Simulation summary

When SnAl2 (space group P6222) is calculated with RPBE, the formation energy is 0.20 eV per atom.
We ran GGA-PBEsol on MgCd5S6 (space group P3m1) and found that its formation energy is -0.76 eV per atom.
When Hf2P3I3 (space group Pm) is calculated with RPBE (remark: doubtful: it includes the strain energy of another functional's geometry), the formation energy is -0.35 eV per atom.
When ZrSi7C8 (space group Pm) is calculated with PET-OMAD-S+D3(BJ) (machine-learned potential), the formation energy is -0.17 eV per atom.
We ran RPBE on KSc2TaO6 (space group P4mm) and found that its formation energy is -2.68 eV per atom.
We ran LDA on WMo3Se2Te6 (space group P3m1) (remark: doubtful: it includes the strain energy of another functional's geometry) and found that its formation energy is -0.33 eV per atom.
When Cu2HgCl4 (space group I-42m) is calculated with PET-OMAD-S (machine-learned potential), the formation energy is -0.51 eV per atom.
When WReS3Se (space group P3m1) is calculated with optB88-vdW, the formation energy is -0.67 eV per atom.
We ran vdW-DF-C09 on ordered RuCl1.5Br1.5 (space group Amm2) and found that its formation energy is -0.95 eV per atom.
We ran PBEsol+D3 on ordered AlSe0.5S0.5 (space group P3m1) (remark: doubtful: it includes the strain energy of another functional's geometry) and found that its formation energy is -0.78 eV per atom.
When In2GaN3 (space group P3m1) is calculated with PET-MAD-S 1.6 (machine-learned potential), the formation energy is -0.23 eV per atom.
When LaAgSb2 (space group P4/nmm) is calculated with MACE-MPA-0 (machine-learned potential), the formation energy is -0.76 eV per atom.
We ran r²SCAN on Ge2Sc2Te5 (space group P-3m1) (remark: doubtful: it includes the strain energy of another functional's geometry) and found that its formation energy is -0.75 eV per atom.
We ran GGA-PBE on Ti2GeO6 (space group C222) and found that its formation energy is -2.56 eV per atom.
We ran PET-MAD-S 1.6 (machine-learned potential) on ordered In0.5Al0.5Sb (space group Pmm2) and found that its formation energy is 0.06 eV per atom.
We ran r²SCAN on InAu3Se2 (space group Pmmm) (remark: doubtful: it includes the strain energy of another functional's geometry) and found that its formation energy is 0.28 eV per atom.